DFT results

IGZO (P2/m), mercury atom occupying a gallium lattice site, Ga and Zn ordered in rows, charge 0, spin 1/2, about Cs symmetry, nucleus: Hg with 5 O at 2.09 to 2.21 Å, part of the defect, 2.18 Å from the atom with the most spin
functional: r2SCAN on HSE06 geometries
remark: the isotropic part lacks core polarization
isotropic ¹⁹⁹Hg hyperfine coupling a: -1358 MHz
axial ¹⁹⁹Hg hyperfine coupling b (A∥ = a + 2b): 121 MHz

gas-phase dissociative electron attachment e⁻ + AsH2(NMe2) → AsH(NMe2) + H⁻
functional: B2GP-PLYP-D3(BJ)//ωB97X-D3(BJ)
remark: not checked against measurements
thermochemical threshold at 0 K: 2.25 eV

isolated Sb⁰–Os⁰ atom pair, lowest-energy state found, separate α and β spatial orbitals
functional: scalar-relativistic r2SCAN
net number of unpaired spins at a separation of 1.8 Å: 1
net number of unpaired spins at a separation of 2 Å: 1

clean W(110) surface, reaction Mo(NMe2)4 → Mo(NMe2)3* + NMe2* (Mo(NMe2)4 = tetrakis(dimethylamido)molybdenum) at a full inhibitor layer of bis(dimethylamino)dimethylsilane (bound by SiMe2(NMe2)2 → SiC4H12N* + C2H6N*; 1.3 per nm²), less one molecule per cell,, A = 1.48 nm², P = 10 Pa
functional: transition-state theory on r2SCAN+rVV10
remark: not checked against measurements; the inhibitors move aside, over an unknown barrier; with estimated vibrations
Arrhenius activation energy of the reaction from the adsorbed state at 250 °C: 0.31 eV
log₁₀ of the Arrhenius prefactor for the surface reaction starting from the adsorbed state, in s⁻¹, at 250 °C: 13.1
log10 k_fwd (k_fwd in s⁻¹, adsorbed reactant) at 250 °C: 10.1
base-10 logarithm of the reverse rate coefficient in s⁻¹ at 250 °C: 5.2
log10 of the reaction probability at 250 °C: 0.0

reaction CH2C(O)CHC(CH)O* + O* → CH2C(O)CHC(C)O* + OH* on the Rh(211) surface
functional: RPBE//rev-vdW-DF2
reaction barrier referenced to the separately adsorbed reactants: 1.42 eV

wurtzite GaN with 41.7% Sc on the cation sublattice, (0001) film, biaxial strain ε = -1%, one Ga28Sc20N48 quasirandom cell, no domain walls
functional: r2SCAN+rVV10
clamped-ion e33: -0.93 C/m²
e33 (internal-strain contribution): 2.52 C/m²
clamped-ion elastic constant C33: 348 GPa

reaction CH3N(CH2)CH2CH(CH3)O* + O* → CH3N(CH)CH2CH(CH3)O* + OH* on the Ni(111) surface
functional: harmonic transition-state theory on RPBE//rev-vdW-DF2
log10(kf/s⁻¹) at 200 °C, per site at unit coverages: 1.0
log10(kf/s⁻¹) at 300 °C, per site at unit coverages: 3.1
log10(kf/s⁻¹) at 400 °C, per site at unit coverages: 4.7
log10 of the reverse rate coefficient in s⁻¹ per surface site at 300 °C, for unit coverages of the reacting species: 1.7

the gas-phase ligand exchange Ti(CH3)Cl3 + BH3 → TiHCl3 + BH2CH3
functional: r2SCAN-D4//ωB97X-D3(BJ)
remark: not checked against measurements
ΔH_rxn at 298 K: 7.6 kJ/mol

the reaction HCHO* → CH2* + O* on Si-terminated PtSi(011) (axes b < a < c)
functional: RPBE//rev-vdW-DF2
remark: not checked against measurements; the surface itself rearranges
surface reaction energy ΔE, each adsorbate in its own cell: 0.31 eV

NO adsorbed on Co/Si-terminated CoSi2(110), slab area 1.21 × 10⁻¹⁴ cm² per cell
functional: harmonic free energies on rev-vdW-DF2
remark: not checked against measurements; rough, and ignores reactions; a lower bound, as no denser layer was counted
equilibrium areal density of the adsorbate at 200 °C and a NO pressure of 10 Pa: 9.9 per nm²
equilibrium areal density of the adsorbate at 300 °C and a NO pressure of 10 Pa: 9.9 per nm²
equilibrium areal density of the adsorbate at 400 °C and a NO pressure of 10 Pa: 9.9 per nm²

cleavage of NH* to H* + N* on Ir(111) predosed to a coverage of 7.8 NH/nm², slab area 1.03 × 10⁻¹⁴ cm² per cell
functional: harmonic transition-state theory on RPBE//rev-vdW-DF2
log10 of the forward rate constant in s⁻¹ at 200 °C: 4.6
log10 of the forward rate constant in s⁻¹ at 300 °C: 6.2
log10 of the forward rate constant in s⁻¹ at 400 °C: 7.3
log10 of the reverse rate coefficient in s⁻¹ per surface site at 300 °C, for unit coverages of the reacting species: 4.9

L12 NbRh3, orientation-averaged, single crystal, diffuse surface scattering (p = 0)
functional: r2SCAN + SOC + a Boltzmann size-effect model
remark: not checked against measurements; its bulk resistivity comes from a calculation that missed its lab check
electrical resistivity at T = 295 K for a square cross-section interconnect line with 5 nm width: 27.7 μΩ cm
electrical resistivity at T = 295 K for a square cross-section interconnect line with 10 nm width: 18.3 μΩ cm
electrical resistivity at T = 295 K for a square cross-section interconnect line with 20 nm width: 13.4 μΩ cm
electrical resistivity at T = 295 K for a square cross-section interconnect line with 50 nm width: 10.4 μΩ cm

zincblende boron phosphide (F-43m), oxygen atom occupying a phosphorus lattice site
functional: HSE06
remark: this method missed its lab check on levels
PL FWHM (300 K, electron capture, initial charge +1): 0.25 eV

bare TiN(100), reaction Ru(EtCp)2 → C14H17Ru* + H* (by C-H scission, with the H going to the surface's N; Ru(EtCp)2 = bis(ethylcyclopentadienyl)ruthenium), 1.16 nm² cell
functional: r2SCAN+rVV10
remark: this method missed its lab check on barriers; crowded by its periodic images; its electronic state is in doubt
energy barrier with respect to the adsorbed state: 0.98 eV

(3 NH2 + 1 NH3) per 4 top Al atoms on AlN(0001), reaction N-H* + Mo(NMe2)4 → N-Mo(NMe2)3* + HNMe2 (Mo(NMe2)4 = tetrakis(dimethylamido)molybdenum), 1.00 nm² of surface per supercell
functional: rev-vdW-DF2//r2SCAN+rVV10
remark: not checked against measurements; the polar slab has an unscreened field
net reaction energy with reactants and products at infinite separation and the surface annealed: -0.14 eV

gas-phase reaction ReI6 → ReI5 + I
functional: r2SCAN-D4//PBE0-D3(BJ)
remark: the functionals disagree widely; a species has a lower, rearranged form
bond dissociation enthalpy, ΔH_298: 45.8 kJ/mol